{"compound": "m-HfO2", "system": "Ti-Zr pair (Ti_{Hf}–Zr_{Hf}), charge +1, spin 1/2, about C1 symmetry, nucleus: Hf with 7 O at 2.03 to 2.27 Å, 2.27 Å from the atom with the most spin", "method": "HSE", "spin density integrated over the atom's Voronoi cell [electrons]": -0.010, "atomic p spin population ρp (PAW sphere) [electrons]": -0.001, "integrated d spin density inside the atomic PAW sphere [electrons]": -0.010}
{"compound": "4H-SiC", "system": "O-Ti pair (O_{C}–Ti_{Si}), 4H polytype, charge -1, spin 1/2, on the hexagonal site of C and the quasi-cubic site of Si, about Cs symmetry, nucleus: Si with 4 C at 1.84 to 1.89 Å, 3.32 Å from the atom with the most spin, mean of 2 alike", "method": "DD-PBE0 on HSE06 geometries", "spin density integrated over the atom's Voronoi cell [electrons]": 0.008}